Al3Pt4Ti [P4/mmm] by BLYP (remark: doubtful: it includes the strain energy of another functional's geometry) -> E_form -0.92 eV atom⁻¹
AuCu2Fe [R-3m] by DFT (PBEsol) -> E_form 0.17 eV atom⁻¹
antiperovskite Ca3OSn by r2SCAN+D3(BJ) -> E_form -1.87 eV atom⁻¹
AlHf2N [R3m] by PET-OMAD-S (machine-learned potential) -> E_form -1.14 eV atom⁻¹
Fe2La3Sn7 [Cmmm] by DFT (PBEsol) -> E_form -0.56 eV atom⁻¹
AgAl3Bi2Se2 [P-4m2] by WC (remark: doubtful: it includes the strain energy of another functional's geometry) -> E_form -0.17 eV atom⁻¹
Sn2TaTe6 [C2/m] by rev-vdW-DF2 -> E_form -0.17 eV atom⁻¹
Al3HfPd4 [R-3m] by r2SCAN-L -> E_form -0.75 eV atom⁻¹
LaYCN2O2 [P3m1] by MS-B86bl (remark: doubtful: the cell isn't fully relaxed) -> E_form -2.08 eV atom⁻¹
Ca2InIr4Si3 [P-4m2] by hybrid DFT (HSE06) -> E_form -0.82 eV atom⁻¹
Bi2Sn3Sb6 [R3m] by rSCAN (remark: doubtful: it includes the strain energy of another functional's geometry) -> E_form 0.03 eV atom⁻¹
Y3O2 [R-3m] by hybrid DFT (HSE06) -> E_form -2.30 eV atom⁻¹
PbPd4Sc4Sn [P4/mbm] by MACE-MPA-0 (machine-learned potential) -> E_form -0.83 eV atom⁻¹
Lu2NbO7Ti [Cm] by DFT (r2SCAN) -> E_form -3.43 eV atom⁻¹
Co2NiCu2Al5 [Cm] by DFT (r2SCAN) -> E_form -0.35 eV atom⁻¹
AuCs5O2Te [P4/mmm] by LAK -> E_form -1.24 eV atom⁻¹
CrPt3S8 [C2/m] by r2SCAN+rVV10 (remark: doubtful: it includes the strain energy of another functional's geometry) -> E_form -0.57 eV atom⁻¹
As4BIn4P [Imm2] by SevenNet-0 (machine-learned potential) -> E_form -0.04 eV atom⁻¹
Ge3Ru4Ti [Pmmm] by AM05 (remark: doubtful: it includes the strain energy of another functional's geometry) -> E_form -0.45 eV atom⁻¹
HfGa12 [Fm-3m] by DFT (PBEsol) -> E_form 0.35 eV atom⁻¹
F7InKTl [Immm], Imm2 site ordering, fraction of unlike pairs = 100% by DFT (PBEsol) -> E_form -2.32 eV atom⁻¹
CuK2 [P6/mmm] by LAK -> E_form 0.41 eV atom⁻¹
N4NbO2Sc2Ta [Pm] by DFT (r2SCAN) -> E_form -2.03 eV atom⁻¹
C4H6Cl10Ge4 [P-1] by rVV10 -> E_form -0.61 eV atom⁻¹
AuCrS2 [P2/c] by PET-OMat-S (machine-learned potential) (remark: not the ground state) -> E_form -0.48 eV atom⁻¹
Fe7Pt [I4/mmm] by hybrid DFT (HSE06) (remark: doubtful: it includes the strain energy of another functional's geometry) -> E_form -0.14 eV atom⁻¹
BaBi2In2O7 [R32] by DFT (r2SCAN) -> E_form -1.70 eV atom⁻¹
Ag2Al3CuMo2 [P4mm] by SCAN (remark: doubtful: it includes the strain energy of another functional's geometry) -> E_form 0.09 eV atom⁻¹
Pt2SnZr [P42/mmc] by DFT (PBEsol) -> E_form -0.68 eV atom⁻¹
Sn2Te4V [P-1] by hybrid DFT (HSE06) (remark: doubtful: it includes the strain energy of another functional's geometry) -> E_form -0.37 eV atom⁻¹
Au4GaNi [Cmmm] by r2SCAN+rVV10 -> E_form -0.06 eV atom⁻¹
MoTa7 [Pmmm] by hybrid DFT (HSE06) (remark: doubtful: it includes the strain energy of another functional's geometry) -> E_form -0.06 eV atom⁻¹